Simulation summary

* Al₁₆MgCa₃ (space group #6): PBEsol volume 19.9 Å³/atom
* Al₂In₃Sb₂As₃ (space group #44), +3% biaxial strain in the (010) plane: r2SCAN volume 29.8 Å³/atom
* Fe4CoGa5 (space group P4/mmm): PET-OMat-S (machine-learned potential) volume 12.1 Å³/atom
* Hf₂Mg₂SbAs (space group #63), -1% biaxial strain in the (001) plane: HSE06 volume 21.3 Å³/atom
* Ag3Pd3InSb (space group Imm2), +1.2% biaxial strain in the (010) plane: HSE06 volume 17.9 Å³/atom
* SnInCu (space group #216): PBEsol volume 21.1 Å³/atom
* Sr6AsP2At3 (space group C2/c): PBEsol volume 35.0 Å³/atom
* Ga₂NbV₂ (space group #127): HSE06 volume 14.8 Å³/atom
* HgMg₄O₅ (space group #12): PBEsol volume 10.4 Å³/atom
* C₂H₇N₃Se₂ (space group #2): HSE06+D3(BJ) volume 10.3 Å³/atom
* GaRu₃C (space group #221): r²SCAN+rVV10 volume 12.7 Å³/atom
* Zr2CoNiSb2 (space group P-4m2): HSE06 volume 18.5 Å³/atom